Task: estimate the harmonic transition-state theory on rev-vdW-DF2 result for the surface reaction cyclo[CCHCH2CHCHCHCH2CH](ads) → cyclo[CCCH2CHCHCHCH2CH](ads) + H(ads) on Rh(111) (remark: this method missed its lab check on barriers).
Answer: log10 of the forward rate constant in s⁻¹ (200 °C) 9.4, log10 of the forward rate constant in s⁻¹ (300 °C) 10.1, log10 of the forward rate constant in s⁻¹ (400 °C) 10.5 and log10 of the backward rate constant in s⁻¹ (300 °C, per site at unit coverages) 8.0

Q: What does harmonic transition-state theory on RPBE//rev-vdW-DF2 give for CH3CC(O)CHC(a) → CH3C(a) + CCHCO(a) on the ruthenium (0001) surface?
A: The log10 of the forward rate constant in s⁻¹ (200 °C) is 9.1, the log10 of the forward rate constant in s⁻¹ (300 °C) is 9.8, the log10 of the forward rate constant in s⁻¹ (400 °C) is 10.3 and the log10 of the backward rate constant in s⁻¹ (300 °C, per site at unit coverages) is 2.6.

Task: estimate the harmonic transition-state theory on r²SCAN+rVV10//rev-vdW-DF2 result for CHNH2* -> CNH2* + H* on γ-TiAl(110) with Al termination (remark: the same calculation in rev-vdW-DF2 missed its lab check on barriers; the slab's lower magnetic state isn't used).
Answer: log10 of the forward rate constant in s⁻¹ (200 °C) 11.0, log10 of the forward rate constant in s⁻¹ (300 °C) 11.4, log10 of the forward rate constant in s⁻¹ (400 °C) 11.8 and log10 of the backward rate constant in s⁻¹ (300 °C, per site at unit coverages) 4.4

Task: estimate the harmonic transition-state theory on optB88-vdW//rev-vdW-DF2 result for the reaction SiH2Cl2* → SiH2Cl* + Cl* on Ni/Si-terminated NiSi(111) precovered with 1.9 acac per nm² (1.54 nm² cell, acac: acetylacetonate) (remark: the same calculation in rev-vdW-DF2 missed its lab check on clean surfaces' barriers).
Answer: log10 of the forward rate constant in s⁻¹ (200 °C) 10.8, log10 of the forward rate constant in s⁻¹ (300 °C) 11.0, log10 of the forward rate constant in s⁻¹ (400 °C) 11.2, log10 of the backward rate constant in s⁻¹ (300 °C, per site at unit coverages) 1.9 and log10 of the reaction probability per collision from the gas (300 °C, if the layer doesn't block it) -1.5

Q: What does harmonic transition-state theory on optB88-vdW//rev-vdW-DF2 give for Al(CH3)I(ads) → Al(CH3)(ads) + I(ads) on the Mo(111) surface (remark: the same calculation in rev-vdW-DF2 missed its lab check on barriers; no saddle, as the path falls straight to the products)?
A: The log10 of the forward rate constant in s⁻¹ (200 °C) is 12.3, the log10 of the forward rate constant in s⁻¹ (300 °C) is 12.3, the log10 of the forward rate constant in s⁻¹ (400 °C) is 12.4 and the log10 of the backward rate constant in s⁻¹ (300 °C, per site at unit coverages) is 7.1.

Q: What does harmonic transition-state theory on optB88-vdW//rev-vdW-DF2 give for SiBr3Cl_ads → SiBr3_ads + Cl_ads on silicon-terminated TiSi2(111) with the C54 structure (remark: the same calculation in rev-vdW-DF2 missed its lab check on barriers)?
A: The log10 of the forward rate constant in s⁻¹ (200 °C) is 6.4, the log10 of the forward rate constant in s⁻¹ (300 °C) is 7.5, the log10 of the forward rate constant in s⁻¹ (400 °C) is 8.2, the log10 of the backward rate constant in s⁻¹ (300 °C, per site at unit coverages) is 0.1 and the log10 of the reaction probability per collision from the gas (300 °C) is -4.8.

Q: What does harmonic transition-state theory on optB88-vdW//rev-vdW-DF2 give for the reaction Hf(CH3NCH2)(N(CH3)2)* → Hf(N(CH3)2)* + CH3NCH2* on Hf/N-terminated HfN(100) (remark: the same calculation in rev-vdW-DF2 missed its lab check on barriers; the program warned about an electronic state; the saddle has no imaginary mode on a rigid slab)?
A: The log10 of the forward rate constant in s⁻¹ (200 °C) is -5.2, the log10 of the forward rate constant in s⁻¹ (300 °C) is -2.2, the log10 of the forward rate constant in s⁻¹ (400 °C) is 0.0 and the log10 of the backward rate constant in s⁻¹ (300 °C, per site at unit coverages) is 8.7.

Task: estimate the harmonic transition-state theory on RPBE//rev-vdW-DF2 result for the reaction NbCp2* → Nb(Cp)* + (Cp)* on Si-terminated NbSi2(10-12).
Answer: log10 of the forward rate constant in s⁻¹ (200 °C) 12.4, log10 of the forward rate constant in s⁻¹ (300 °C) 12.6, log10 of the forward rate constant in s⁻¹ (400 °C) 12.7 and log10 of the backward rate constant in s⁻¹ (300 °C, per site at unit coverages) -0.9